1. MgO, Ag_Mg center, charge +1, spin 1, about Oh symmetry, nucleus: Mg with 6 O at 2.08 to 2.13 Å, 3.01 Å from the atom with the most spin, mean of 12 alike: PBEsol on HSE06 geometries net spin within the atom's Voronoi cell -0.002 electrons
2. 4H-SiC (space group P63mc), N_C-Si_C complex, 4H polytype, charge 0, spin 1/2, on the hexagonal site of C and the quasi-cubic site of C, about Cs symmetry, nucleus: Si with 4 C at 1.88 Å, 4.92 Å from the atom with the most spin: hybrid DFT (HSE06) (remark: this charge is never the stable one) net spin within the atom's Voronoi cell 0.005 electrons, atomic s spin population ρs (PAW sphere) 0.004 electrons, integrated d spin density inside the atomic PAW sphere 0.001 electrons